First-principles data

Q: What does r²SCAN give for rock-salt Al0.75Sc0.25N with 18.8% of the cations replaced by Mg and 6.25% of the N atoms removed for charge neutrality (relaxed lattice parameters and positions (zero stress), one Al27Sc12Mg9N45 SQS, no configurational averaging) (remark: the same calculation in r2SCAN+rVV10 missed its lab check)?
A: The energy referenced to the wurtzite polymorph is 15.8 meV per formula unit.

Task: estimate the r2SCAN+rVV10 result for AlN, layered hexagonal, buckling suppressed by constraint, cation-site dopants Zn (4.17%) and Ta (2.08%) (relaxed lattice parameters and positions (zero stress), one Al45Zn2TaN48 SQS, no configurational averaging) (remark: not checked against measurements).
Answer: energy referenced to the wurtzite polymorph 208.5 meV per formula unit

Task: estimate the r²SCAN result for layered hexagonal (held flat) Al0.67Sc0.33N with compensating vacancies on 2.08% of the cation sites and compensating vacancies on 2.08% of the N sites (relaxed lattice parameters and positions (zero stress), one Al31Sc16N47 SQS, no configurational averaging) (remark: not checked against measurements).
Answer: energy referenced to the wurtzite polymorph 62.0 meV per formula unit

Q: What does PBEsol give for vacancy-compensated layered hexagonal GaN (buckling fixed at zero, 6.25 cation% Ca, 2.08% of N sites vacant) (relaxed lattice parameters and positions (zero stress), one Ga45Ca3N47 SQS, no configurational averaging) (remark: not checked against measurements)?
A: The energy referenced to the wurtzite polymorph is 382.1 meV per formula unit.

Task: estimate the PBEsol result for AlN in the NaCl (B1) structure containing 6.25% boron on the metal sites (relaxed lattice parameters and positions (zero stress), one Al45B3N48 SQS, no configurational averaging) (remark: the same calculation in r2SCAN+rVV10 missed its lab check).
Answer: energy referenced to the wurtzite polymorph 275.6 meV per formula unit

Task: estimate the r2SCAN+rVV10 result for layered hexagonal (held flat) AlN with O on 12.5% of anion sites and compensating vacancies on 4.17% of cation sites (variable-cell relaxation to zero stress, Al46N42O6 supercell) (remark: not checked against measurements).
Answer: energy referenced to the wurtzite polymorph 181.6 meV per formula unit

Q: What does HSE06 on r2SCAN+rVV10 geometries give for Ca-doped zincblende Al0.67Sc0.33N (12.5% cation substitution) with charge-compensating vacancies on 4.17% of the N sites (relaxed lattice parameters and positions (zero stress), one Al26Sc16Ca6N46 SQS, no configurational averaging) (remark: not checked against measurements)?
A: The energy referenced to the wurtzite polymorph is 156.7 meV per formula unit.

Task: estimate the r²SCAN result for Be/Hf co-doped rocksalt AlN with 4.17% Be and 4.17% Hf on the cation sites (relaxed lattice parameters and positions (zero stress), one Al44Be2Hf2N48 SQS, no configurational averaging) (remark: the same calculation in r2SCAN+rVV10 missed its lab check).
Answer: energy referenced to the wurtzite polymorph 339.3 meV per formula unit

Q: What does HSE06 on r2SCAN+rVV10 geometries give for boron-doped Ga0.75Sc0.25N, hexagonal BN-like polymorph with planarity enforced, 4.17% cation-site doping (relaxed lattice parameters and positions (zero stress), one Ga34Sc12B2N48 SQS, no configurational averaging) (remark: not checked against measurements)?
A: The energy referenced to the wurtzite polymorph is 257.1 meV per formula unit.

Task: estimate the r2SCAN+rVV10 result for zinc blende GaN with Ca on 12.5% of the cation sites and Ti on 12.5% of the cation sites (stress-free, one quasi-random Ga36Ca6Ti6N48 cell) (remark: not checked against measurements; sensitive to the k-mesh or electronic state).
Answer: energy referenced to the wurtzite polymorph 19.7 meV per formula unit

Task: estimate the PBEsol result for zinc blende Ga0.75Sc0.25N doped with 8.33% In on the cation sites (relaxed lattice parameters and positions (zero stress), one Ga32Sc12In4N48 SQS, no configurational averaging) (remark: not checked against measurements).
Answer: energy referenced to the wurtzite polymorph 47.4 meV per formula unit

Task: estimate the r2SCAN+rVV10 result for zinc blende Ga0.75Sc0.25N doped with 2.08% B on the cation sites (relaxed lattice parameters and positions (zero stress), one Ga35Sc12BN48 SQS, no configurational averaging) (remark: not checked against measurements).
Answer: energy referenced to the wurtzite polymorph 48.7 meV per formula unit